Computed values

Crystal & Symmetry & Case & Method & Remark & Result \\
\hline
iridium pernitride (IrN$_{2}$) & P2$_{1}$/c & (010)-oriented surface, 7.3 Å thick layer & HSE06 hybrid DFT & doubtful: it includes the strain energy of another functional's geometry & γ$_{surf}$ 2.67 J m-2 \\
intermetallic CrPd$_{4}$(001) slab & I4/m & 3.9 Å thick layer & MS1 & not the ground state & net magnetic moment μ 0.66 μB per atom \\
rubidium lead oxide (Rb$_{2}$PbO$_{3}$) & Pnma & (110)-oriented surface, 7.9 Å thick layer & PBEsol+D3 & doubtful: it includes the strain energy of another functional's geometry & γ$_{surf}$ 0.63 J m-2 \\
gallium aluminum nitride (GaAl$_{4}$N$_{5}$) & Immm & - & HSE06 hybrid DFT & - & length of lattice vector a 2.877 Å; lattice constant b 4.070 Å; lattice parameter c 14.40 Å; crystal density 4.878 g/cm^3; avg. NN distance r$_{NN}$ 2.018 Å; mean interatomic distance between gallium and its 6 nearest neighbouring atoms 2.064 Å \\
Al3AsSb2 & I-4m2 & neutral Sb vacancy, 54-atom cell, from the pure elements & mBEEF & doubtful: it includes the strain energy of another functional's geometry & ΔE$_{f}$ 3.89 eV \\
K4HClBr2 & P2/m & S substituting for Cl, 1 in 4 & HISS & - & calculated width of the largest electronic gap close to E$_{F}$ 3.306 eV; calculated energy gap between occupied and unoccupied states 1.859 eV; net spin magnetic moment per cell 1 μ_B \\
Rb$_{4}$OBr$_{2}$(100) slab & I4/mmm & 5.4 Å thick layer & DFT (PBEsol) & - & IP 2.40 eV \\
In$_{2}$KClBr$_{2}$(110) slab & I4/mmm & 9.6 Å thick layer & DFT (PBEsol) & - & avg. NN distance r$_{NN}$ 3.121 Å; vertical distance between the film's topmost and bottommost nuclei 6.370 Å; smallest interatomic separation 3.032 Å \\
AgH$_{2}$SO$_{5}$ & P$\bar{1}$ & V$_{\mathrm{H}}$[0] (site 1 of 2), periodic cell with 36 atoms & r2SCAN+D3(BJ)-ATM & - & net spin magnetic moment per cell 1 μ_B; max. atomic spin moment m$_{s}$ 0.503 μ_B \\
Rh3Pt5 & C2 & neutral Pt vacancy (next to 8 Pt and 4 Rh), 32-atom cell, Rh-rich & TM & doubtful: it includes the strain energy of another functional's geometry & ΔE$_{f}$ 1.64 eV \\
tin silicide (SnSi$_{4}$) & Cm & Ge$_{\mathrm{Si}}$ (site 2 of 5), substitution level 1/24 & r2SCAN meta-GGA & - & ΔE$_{sub}$ 0.01 eV \\
Ba4Sb3 & I-43d & Cs substituting for Ba, 1 in 16 & HSE12 & - & mean density of states in a window of roughly ±0.4 eV centred on E$_{F}$ 0.815 states/eV per atom \\
Ga$_{4}$InBP$_{6}$ & P1 & V$_{\mathrm{P}}$[0] (site 6 of 6), 24-atom supercell, elemental reference states & DFT (PBEsol) & - & ΔE$_{f}$ 1.32 eV \\
Sc4In3AlN8 & Pmm2 & P substituting for N (site 3 of 6), 1 in 16 & DFT (PBEsol) & - & ΔE$_{sub}$ 3.07 eV \\
intermetallic IrRh$_{2}$Al$_{4}$ & Cmmm & - & WC & - & mean density of states in a window of roughly ±0.4 eV centred on E$_{F}$ 0.372 states/eV per atom \\
Ga$_{4}$N$_{3}$As(010) slab & Cm & 6.7 Å thick layer & r2SCAN meta-GGA & - & calculated minimum vertical band gap 1.344 eV \\